infinite-layer LaNiO2; r²SCAN; V/N: 13.1 Å³/atom